| Formula | Functional | Remark | Result |
|---|---|---|---|
| cubic AgBr(100) on tetragonal Ba2ZrO4(001) | r2SCAN+rVV10 | - | work of separation 0.906 J/m²; shortest distance across 2.35 Å; interface dipole 3.01 eV |
| tetragonal CuAl2(211) on zinc-blende AlSb(100), coincidence cell 2 | r2SCAN+rVV10 | this method failed a lab check: work of separation | work of separation 1.23 J/m² |
| cubic LiBr(100) on orthorhombic SiS2(010), coincidence cell 2 | r2SCAN+rVV10 | - | work of separation 0.285 J/m²; shortest distance across 2.75 Å; interface dipole 0.611 eV |
| tetragonal SnO2(100) on tetragonal PdS(101) | r2SCAN+rVV10 | - | work of separation 0.853 J/m²; shortest distance across 2.07 Å; interface dipole 0.944 eV |